Calculated properties

ordered Sr<sub>0.5</sub>Ca<sub>0.5</sub> (space group R-3m) by PBEsol → resistivity–mean free path product in the basal plane 19.98 10⁻¹⁶ Ω m², product of resistivity and electron mean free path along the c direction 19.81 10⁻¹⁶ Ω m²
LuSc<sub>2</sub>InN (space group P4/mmm) by PBEsol → resistivity–mean free path product in the basal plane 20.31 10⁻¹⁶ Ω m², product of resistivity and electron mean free path along the c direction 20.09 10⁻¹⁶ Ω m², Hill-averaged Poisson ratio 0.194, longitudinal wave speed c<sub>L</sub> in a polycrystal 5.570 km s⁻¹, v<sub>t</sub> (polycrystal) 3.431 km s⁻¹, Debye temperature from elastic constants 429.5 K
W, ε = +1% along [111], all other strain components zero by optB86b-vdW → resistivity–mean free path product in the basal plane 8.230 10⁻¹⁶ Ω m², product of resistivity and electron mean free path along the c direction 8.235 10⁻¹⁶ Ω m², E<sub>strain</sub> 2.337 meV per atom, axial stress under uniaxial loading (tensile positive) 4.739 GPa
SrZn<sub>3</sub> (space group R-3m) by r2SCAN → resistivity–mean free path product in the basal plane 9.821 10⁻¹⁶ Ω m², product of resistivity and electron mean free path along the c direction 29.08 10⁻¹⁶ Ω m²
La<sub>2</sub>AlTe (space group P4/mmm), with the lattice vectors of La<sub>2</sub>GaTe by PBEsol → resistivity–mean free path product in the basal plane 22.14 10⁻¹⁶ Ω m², product of resistivity and electron mean free path along the c direction 17.52 10⁻¹⁶ Ω m²
HfZrGeP (space group R3m) by r2SCAN → resistivity–mean free path product in the basal plane 15.23 10⁻¹⁶ Ω m², product of resistivity and electron mean free path along the c direction 22.24 10⁻¹⁶ Ω m²
CaMgPtGe<sub>2</sub> (space group I-4m2) by PBEsol → resistivity–mean free path product in the basal plane 17.84 10⁻¹⁶ Ω m², product of resistivity and electron mean free path along the c direction 21.07 10⁻¹⁶ Ω m², Hill-averaged Poisson ratio 0.276, longitudinal wave speed c<sub>L</sub> in a polycrystal 4.526 km s⁻¹, v<sub>t</sub> (polycrystal) 2.519 km s⁻¹, Debye temperature from elastic constants 313.1 K
ScInN (space group R-3m) by PBEsol → resistivity–mean free path product in the basal plane 14.37 10⁻¹⁶ Ω m², product of resistivity and electron mean free path along the c direction 23.49 10⁻¹⁶ Ω m², Hill-averaged Poisson ratio 0.397, longitudinal wave speed c<sub>L</sub> in a polycrystal 3.803 km s⁻¹, v<sub>t</sub> (polycrystal) 1.572 km s⁻¹, Debye temperature from elastic constants 199.3 K
CaF2-type CoSi<sub>2</sub>, (111) plane strained biaxially by -1% by PBEsol → resistivity–mean free path product in the basal plane 9.081 10⁻¹⁶ Ω m², product of resistivity and electron mean free path along the c direction 9.337 10⁻¹⁶ Ω m², E<sub>strain</sub> 2.783 meV per atom, half-trace of the in-plane stress tensor (compression negative) -3.538 GPa
LaYAl<sub>2</sub>In<sub>2</sub> (space group P-3m1) by r2SCAN → resistivity–mean free path product in the basal plane 21.37 10⁻¹⁶ Ω m², product of resistivity and electron mean free path along the c direction 13.65 10⁻¹⁶ Ω m², Hill-averaged Poisson ratio 0.221, longitudinal wave speed c<sub>L</sub> in a polycrystal 4.676 km s⁻¹, v<sub>t</sub> (polycrystal) 2.797 km s⁻¹, Debye temperature from elastic constants 316.6 K
bcc Li, ε = +2.4% along [001], all other strain components zero by PBEsol → resistivity–mean free path product in the basal plane 9.556 10⁻¹⁶ Ω m², product of resistivity and electron mean free path along the c direction 9.578 10⁻¹⁶ Ω m², E<sub>strain</sub> 0.417 meV per atom, axial stress under uniaxial loading (tensile positive) 0.286 GPa
Pd<sub>5</sub>In (space group R32) by PBEsol → resistivity–mean free path product in the basal plane 9.003 10⁻¹⁶ Ω m², product of resistivity and electron mean free path along the c direction 18.48 10⁻¹⁶ Ω m², Hill-averaged Poisson ratio 0.367, longitudinal wave speed c<sub>L</sub> in a polycrystal 4.651 km s⁻¹, v<sub>t</sub> (polycrystal) 2.130 km s⁻¹, Debye temperature from elastic constants 288.1 K